ordered Ga₀.₅Al₀.₅N (space group #156) / r2SCAN meta-GGA / mean atomic volume 10.9 A^3/atom